First-principles data

## trigonal Nb2WAlC2 (No. 156)
r2SCAN+rVV10 results
near-Fermi-level density of states (DOS, window half-width ≈ 0.4 eV): 0.401 states/eV per atom

## Ti4AlN3 (P63/mmc), Br substituting for N (site 2 of 2), 4.17% Br
HSE06 results
remark: doubtful: a hybrid seldom loses a moment, so this one has probably kept a false state from its start
calculated HOMO-LUMO energy gap ΔEHL: 0.098 eV
net spin magnetic moment per cell: 0.000 μB
highest spin moment of any atom: 0.003 μB

## monoclinic WMoS3Se (No. 8), Mo_i (q = 0) center, 36-atom host supercell
HSE06+D3(BJ) results
calculated HOMO-LUMO energy gap ΔEHL: 0.468 eV

## Mg3Pt4Zn (C2/m), Ca substituting for Mg (next to 8 Pt and 4 Zn), 1 in 12
LDA results
remark: doubtful: it includes the strain energy of another functional's geometry
ΔE_sub: 0.64 eV

## monoclinic Sr2AgGe2 (No. 12), (010) facet, slab thickness = 9.3 Å
HISS results
work function φ: 2.88 eV

## Sc4In3N7 (Imm2), O substituting for N (site 3 of 7), 1 in 14
HSE06 results
remark: doubtful: it includes the strain energy of another functional's geometry
ΔE_sub: -2.11 eV

## cubic SnSSe (No. 216), (110) facet, slab thickness = 9.4 Å
r2SCAN+D3(BJ) results
remark: doubtful: it includes the strain energy of another functional's geometry
surface energy per unit area: 0.60 J/m^2

## monoclinic HgZn2Se3 (No. 9), (010) facet, slab thickness = 18.5 Å
r2SCAN results
VBM depth below vacuum: 5.80 eV

## tetragonal AgCu6 (No. 139), Pt_Ag center, 1 out of 5
r2SCAN results
lattice parameter a: 2.650 angstrom
c-axis length: 24.45 angstrom
average of the 12 shortest interatomic distances from the doping site: 2.680 angstrom
ΔV_atom/V_atom: -0.444 %

## monoclinic HfSn3S2Se6 (No. 6), Te_S center (next to 3 Sn), 1 out of 8
r2SCAN+D3(BJ) results
lattice parameter a: 6.576 angstrom
unit-cell edge length b: 3.781 angstrom
c-axis length: 12.44 angstrom
average of the 3 shortest interatomic distances from the doping site: 2.894 angstrom
ΔV_atom/V_atom: 1.298 %

## rhombohedral InAl4P4As (No. 160), (11-20) facet, slab thickness = 7.9 Å
HSE06 results
calculated bandgap energy: 2.04 eV

## L21 GdAu2In, (110) facet, slab thickness = 4.9 Å
HSE06 results
near-Fermi-level density of states (DOS, window half-width ≈ 0.2 eV): 0.433 states/eV per atom
highest spin moment of any atom: 7.127 μB

## CaZnSn (F-43m)
LDA results
near-Fermi-level density of states (DOS, window half-width ≈ 0.4 eV): 0.141 states/eV per atom

## Zr4GaAl (P4/mcc), Sn substituting for Ga, 1 in 4
PBEsol results
ΔE_sub: -0.07 eV

## orthorhombic nickel monosilicide (No. 59), (100) facet, slab thickness = 5.9 Å
PBEsol results
near-Fermi-level density of states (DOS, window half-width ≈ 0.2 eV): 0.374 states/eV per atom

## hexagonal SrMg6Au4 (No. 187), Vac_Mg (q = 0) center (12-fold site), 33-atom host supercell
r2SCAN results
mean radial shift ⟨Δr⟩ of the defect's first neighbours (negative if inward): -0.027 angstrom
maximum host-atom displacement Δr_max: 0.186 angstrom